Computed values

WC gives F substituting for O (next to 2 Hf and 1 Sn) in HfSnO4 [Cmmm] (under +3% of biaxial strain in the (001) plane ({001} on the underlying tetragonal axes), 25% F) a computed widest gap near the Fermi level of 1.410 eV and a computed gap between filled and empty levels of 0.000 eV.
LDA (VWN) predicts that hcp cobalt (0001) [P6_3/mmc, No. 194] (10.1 Å slab) (remark: doubtful: it includes the strain energy of another functional's geometry) has a surface energy of 2.76 J/m². When Co (β (HCP), P63/mmc) is measured, the mean surface energy is 2.1 J/m².
DFT-PBEsol predicts that the (010) surface of WTa [Cmmm] (13.7 Å film) has a density of states within about 0.2 eV of the Fermi level of 0.818 states/eV per atom.
DFT (LDA) predicts that beta-tin (100) [I4_1/amd, No. 141] (11.9 Å slab) has a density of states within about 0.2 eV of the Fermi level of 0.561 states/eV per atom.
DFT-PBE gives a sheet of MoS2 an ionization potential of 5.94 eV.
PBEsol+D3(BJ) predicts that the (11-20) surface of ZnSiN2 (zinc silicon nitride) [R3m, No. 160] (9.3 Å slab) (remark: doubtful: it includes the strain energy of another functional's geometry) has a surface energy of 1.81 J/m².
PET-MAD-S 1.6+D3(BJ) (machine-learned potential) gives the (11-20) surface of GaInAsSb [R3m] (6.5 Å film) a surface energy of 0.71 J/m².
DFT-r2SCAN predicts that zinc-blende aluminum arsenide has a lattice constant a of 5.683 Å, a density of 3.688 g/cm³, a mean distance to the nearest neighbour of 2.461 Å and a shortest distance between two atoms of 2.461 Å. Measurements on it find a = 5.662 Å (sphalerite, 298 K) and a density of 3.76 g/cm³ (cubic, 300 K).